- bond-breaking step CCO* → C2* + O* on oxygen-precovered molybdenum (110), 10.7 O nm⁻², slab cell with a surface area of 1.12 nm²: harmonic transition-state theory on RPBE//rev-vdW-DF2 (remark: the layer rearranges into a higher form than its reference, and a lower one may exist; the layer has a lower arrangement that the search missed; the barrier may be too high, as the path starts above the reactants' lowest state) base-10 logarithm of the per-site reverse rate constant in s⁻¹ at 300 °C and unit coverages -6.3
- cyclo[CH2CH2CH2CH2CH2CH2]* → cyclo[CH2CH2CH2CH2CH2CH]* + H* on Rh(111): harmonic transition-state theory on RPBE//rev-vdW-DF2 base-10 logarithm of the per-site reverse rate constant in s⁻¹ at 300 °C and unit coverages 9.3, log10 of the fraction of gas-phase collisions with the surface that lead to reaction at 300 °C -12.7
- reaction Ru(acac)* + O* → Ru* + CH3C(O)2CHC(CH3)O* on Ru(10-11), acac: acetylacetonate: harmonic transition-state theory on r2SCAN+rVV10//rev-vdW-DF2 (remark: the same calculation in rev-vdW-DF2 missed its lab check on barriers; the saddle is only one stage's, and another may be higher; the barrier may be too low, as DFT didn't follow the whole path; DFT didn't follow the whole path; the saddle is mainly another motion than the bond's breaking) base-10 logarithm of the per-site reverse rate constant in s⁻¹ at 300 °C and unit coverages 2.0
- the reaction NH3* + F* → NH2* + HF* on Si-terminated tetragonal MoSi2(112): harmonic transition-state theory on r2SCAN+rVV10//rev-vdW-DF2 (remark: the same calculation in rev-vdW-DF2 missed its lab check on barriers; a lower minimum than the products' lies just after the saddle) base-10 logarithm of the per-site reverse rate constant in s⁻¹ at 300 °C and unit coverages 12.8
- reaction of adsorbed AlH3Cl with adsorbed Cu to form adsorbed AlH2Cl and adsorbed CuH on the Al-terminated (001) surface of θ-phase CuAl2: harmonic transition-state theory on r2SCAN+rVV10//rev-vdW-DF2 (remark: the same calculation in rev-vdW-DF2 missed its lab check on barriers; the saddle has no imaginary mode on a rigid slab) base-10 logarithm of the per-site reverse rate constant in s⁻¹ at 300 °C and unit coverages 10.3
- reaction AlH2(dmap)* → AlH(dmap)* + H* on Cu(111), dmap: 1-dimethylamino-2-propoxide: harmonic transition-state theory on r2SCAN+rVV10//rev-vdW-DF2 (remark: the same calculation in rev-vdW-DF2 missed its lab check on barriers) base-10 logarithm of the per-site reverse rate constant in s⁻¹ at 300 °C and unit coverages 10.7, log10 of the fraction of gas-phase collisions with the surface that lead to reaction at 300 °C 0.0
- decomposition of SiCl2I2* into SiCl2I* and I* over Si/Ti-terminated TiSi2(131) in the C54 phase (lattice constants ordered a < b < c): harmonic transition-state theory on optB88-vdW//rev-vdW-DF2 (remark: the same calculation in rev-vdW-DF2 missed its lab check on barriers; it probably has a faster way to split) base-10 logarithm of the per-site reverse rate constant in s⁻¹ at 300 °C and unit coverages 0.1, log10 of the fraction of gas-phase collisions with the surface that lead to reaction at 300 °C 0.0
- the reaction SiHOC(CH3)(CHC(CH3)(O))* → SiOC(CH3)(CHC(CH3)(O))* + H* on Ni/Si-terminated NiSi(111): harmonic transition-state theory on optB88-vdW//rev-vdW-DF2 (remark: the same calculation in rev-vdW-DF2 missed its lab check on barriers; the surface itself rearranges; the saddle has no imaginary mode on a rigid slab; the saddle is mainly another motion than the bond's breaking) base-10 logarithm of the per-site reverse rate constant in s⁻¹ at 300 °C and unit coverages 3.0